| Compound | Symmetry | Case | Theory | Remark | Result |
|---|---|---|---|---|---|
| 2L-HfS2 (antiparallel, AbC AcB → AbC BaC sliding) | - | stacking written from the bottom layer up, anion sites capitalized | optB86b-vdW | not checked against measurements | lattice constant (fixed at the lone layer's) 3.612 Å; change in the electrostatic potential step (vacuum above minus below) -92.6 mV; switchable 2D polarization (half the magnitude of the change in the vertical dipole per area) 0.410 pC/m; 2D elastic constant C11 of one layer 84.6 N/m; 2D elastic constant C12 of one layer 14.8 N/m |
| SiF2 adsorbed on Si/Ti-terminated Ti5Si3(0001) | - | - | optB88-vdW//rev-vdW-DF2 | the same calculation in rev-vdW-DF2 missed its lab check; the program warned about an electronic state | adsorption energy (negative if bound) -2.66 eV; formation energy (against HF(g), SiH4(g) and H2(g)) -3.85 eV |
| gas-phase reaction MoO2Br2 + H2 → MoO2HBr + HBr | - | - | transition-state theory on CCSD(T)//PBE0-D3(BJ) | not checked against measurements | log10 of the rate per molecule in s⁻¹ under 100 Pa of the co-reactant (200 °C) -12.3; log10 of the rate per molecule in s⁻¹ under 100 Pa of the co-reactant (300 °C) -9.5; log10 of the rate per molecule in s⁻¹ under 100 Pa of the co-reactant (400 °C) -7.4 |
| hexagonal La2O3 | - | Sb incorporated on the La sublattice, charge 0, atom: O with 5 La at 2.43 to 2.83 Å, 3.1 Å from the defect | r²SCAN ΔSCF | such values missed their lab check | core-level O 1s binding-energy shift (relative to the same site in the perfect crystal) -0.23 eV; core-level O 1s binding-energy shift (relative to the mean over O's sites in the perfect crystal) -0.49 eV; initial-state part of the O 1s shift (relative to the same site in the perfect crystal) -0.22 eV; final-state (screening) part of the O 1s shift (relative to the same site in the perfect crystal) -0.01 eV |
| AlMe2Cl adsorbed on β-Si3N4(0001) with 6.0 NH2 and 6.0 NH per nm² | - | associative (non-dissociative) adsorption at 0.67 nm⁻² | RPBE-D3//r²SCAN+rVV10 | not checked against measurements | adsorption energy (against half a free [AlMe2Cl]2 molecule) -1.08 eV |
| non-crystalline InGaZnO4 carrying 6.9 OH per nm² of surface | - | O atom (bonded to H and C; donating an H bond to O) of intact adsorbed hexafluoroacetylacetone (enol), adsorbed at an areal density of 0.86/nm² | PBEsol ΔSCF on r²SCAN+rVV10 geometries | its lab check passed, but had no case like this; one small patch, and a learned potential made the glass; the surface is metastable, as it has a lower form; at best metastable, as a reacted form is lower; a bond of the surface opens | core-level O 1s binding energy (from the vacuum level of the adsorbate-free surface, calibrated to one measured line) 537.79 eV; core-level O 1s binding-energy shift (relative to the substrate's own line) 3.14 eV |
| amorphous Al2O3 with 7.2 OH per nm² | - | etch step *Al + *OH + HF(g) + NH3(g) → *Al-F + H2O(g) + NH3(g) (HF turning OH into H2O, with NH3 as the proton's relay), 1.11 nm² cell | rev-vdW-DF2//r²SCAN+rVV10 | not checked against measurements; one patch of a glass that a learned potential made; the surface is metastable, as it has a lower form | co-adsorption energy of both molecules before reaction (negative if bound) -1.60 eV; reaction energy (from the separated reactants to the separated products) -0.63 eV; reaction energy (from the separated reactants to the adsorbed products, before desorption) -1.67 eV; desorption energy of both gaseous products 1.04 eV |
| hydrogen-covered silicon (001)-2×1 surface containing nonrebonded SB steps | - | reaction SiHCl3(g) + H* → SiHCl2* + HCl(g) (exchange with a surface group; the two bonds swap partners) at a surface Si atom at a step's edge, 4.73 nm² supercell | transition-state theory on ωB97M-V//r²SCAN+rVV10 with a CCSD(T) cluster correction | not checked against measurements | log10 of the rate constant of crossing the barrier in s⁻¹ (from the adsorbed state, 800 °C) 0.4; log10 of the rate constant of crossing the barrier in s⁻¹ (from the adsorbed state, 1000 °C) 2.4 |
| reaction of H3PO4 with GeH3(OH) in water to give H2O and P(O)(OH)2(OGeH3) | - | 1 M undissociated species in pure water, implicit solvent only | r²SCAN-D4/SMD//B3LYP-D4 | checked against only a few measurements | Gibbs energy of reaction at 25 °C -8.9 kJ/mol |
| tetragonal (P42/nmc) ZrO2 with Si on 9.38% of the cation sites | - | stress-free, one quasi-random Zr29Si3O64 cell | r²SCAN+rVV10 | this method missed its lab check; the tetragonal cell is distorted, and is tetragonal only on average; the cell is held, and may deform if free | mean static permittivity (at fixed strain) 37.8; lowest principal static permittivity (at fixed strain) 19.0; middle principal static permittivity (at fixed strain) 39.0; highest principal static permittivity (at fixed strain) 55.4 |
| 4H-SiC | #186 | Ta incorporated on the Si sublattice, 4H, Si(k) site, q = +1 | r²SCAN | - | distance from Ta to C (the 3 nearest C) 2.02 Å; stretching force constant between Ta and C (the 3 nearest C) 17.4 eV/Å²; distance from Ta to C (the 4th nearest C) 2.03 Å; stretching force constant between Ta and C (the 4th nearest C) 16.1 eV/Å² |
| Pt(111) surface carrying 7.5 adsorbed oxygen atoms per nm², with no termination before adsorption | - | removal of one surface atom as Pt(g), 0.80 nm² supercell | r²SCAN+rVV10 | not checked against measurements; a rebuilt layer, which a real surface needn't reach; an upper bound; r2SCAN+rVV10's magnetism here may be an artefact | removal energy (at the easiest site found, with any ligands taken from the surface) 6.65 eV |
| cleavage of adsorbed CH3NH into adsorbed CH2NH and one H adatom on the Si-terminated (021) face of TiSi2 in the C49 structure (lattice constants ordered a < c < b) | - | - | harmonic transition-state theory on optB88-vdW//rev-vdW-DF2 | the same calculation in rev-vdW-DF2 missed its lab check on barriers; the surface itself rearranges | log10 of the backward rate constant in s⁻¹ (300 °C, per site at unit coverages) 4.8 |
| fluorinated wurtzite ZnO(10-10), with 11.9 F per nm² | - | surface Zn atom (bonded to 3 F and O, and to Cl of the adsorbate; 1.4 Å below the adsorbate-free surface's top heavy atom; Zn-F 1.94 to 2.03 Å, Zn-O 2.09 Å, Zn-adsorbate Cl 2.45 Å) beside reacted HfCl4 (split into Cl3Hf (on F, O and Zn) and Cl (on Zn)), adsorbed at an areal density of 0.75/nm² | HSE06 ΔSCF on r²SCAN+rVV10 geometries | its lab check passed, but had no case like this; the surface is metastable, as it has a lower form; its calibration, in a metal, may not carry over; other products may be lower | core-level Zn 2p3/2 binding energy (from the vacuum level of the adsorbate-free surface, calibrated to one measured line) 1028.57 eV |
| Si substituting for Ti at the coincidence interface of C54 TiSi2(001) with Ti-terminated TiN(111) | - | substituting on the most open Ti site, one antisite atom per 1.38 nm², matched at 7:19 surface cells, rotated by 4.2°, TiN strained by -3.1% and -3.6%, with a the shortest axis and c the longest | r²SCAN | not checked against measurements; an idealized interface, with no sites tried inside the TiN; the host has moments that may be an artifact; the interface was relaxed in a higher electronic state | segregation energy from a substitutional site in bulk TiSi2 (negative if bound) -3.30 eV |
| F⁻-induced Al–O bond scission in the Al2O3 model cluster Al(OH)F(H2O)-OAl(OH)2(H2O) in water | - | 3 additional explicit waters, etchant concentration 1 mol/L, via initial coordination of the entering group to the metal | r²SCAN-D4/SMD//B3LYP-D4 | this method missed its lab check; the change with temperature is unreliable; the metal has fewer neighbors than in many solids, so may react far more easily than its film; the metal may hold too few waters; ωB97M-V's barriers on metals are below measured ones; forms with a further bridge, which can be much lower, were left out | log10 of the Eyring rate per bond in s⁻¹ (80 °C, 1 mol/L of etchant) 8.9 |